{"compound": "Sr2PuHfO6", "space_group": "C2/m", "method": "r2SCAN+U", "energy above hull [meV/atom]": 40, "density [g/cm³]": 7.81}
{"compound": "Ag3CrBr2Cl6", "space_group": "C2/m, #12", "method": "HSE06", "theoretical band gap [eV]": 0.49}
{"compound": "Ca4Ag3Zn", "space_group": "Pmm2", "method": "r2SCAN", "mean Bader basin volume (Ca) [Å³]": 16.5, "mean Bader basin volume (Ag) [Å³]": 37.6, "mean Bader basin volume (Zn) [Å³]": 34.5}
{"compound": "ZnMnP2O7", "space_group": "P21/c", "method": "r2SCAN+U", "largest spin moment within a sphere [μB]": 4.24, "mean spin splitting in the top 1 eV of filled states [eV]": 0.005, "mean spin splitting in the bottom 1 eV of empty states [eV]": 0.006, "best other order less best altermagnet [meV per magnetic atom]": -0.1}
{"compound": "Y2In3", "space_group": "Fdd2", "method": "r2SCAN", "electrons per atom (filled shells, Y 4d)": 2.0, "band centre from the Fermi level (filled shells, Y 4d) [eV]": -1.73, "electrons per atom (filled shells, In 5s)": 1.1, "band centre from the Fermi level (filled shells, In 5s) [eV]": -5.70, "electrons per atom (filled shells, In 5p)": 2.2, "band centre from the Fermi level (filled shells, In 5p) [eV]": -2.57}
{"compound": "Cu3FeCr8Se16", "space_group": "P-4m2, #115", "method": "r2SCAN", "electrons per atom (filled shells, Se 4p)": 4.6, "band centre from the Fermi level (filled shells, Se 4p) [eV]": -3.11}
{"compound": "HfMn6Co6", "space_group": "Immm", "method": "r2SCAN", "mean Bader charge (Hf) [e]": 1.43, "mean Bader charge (Mn) [e]": 0.24, "mean Bader charge (Co) [e]": -0.48}
{"compound": "Rb4OsO4", "space_group": "I4/m", "method": "r2SCAN", "volume [Å³/atom]": 20.8}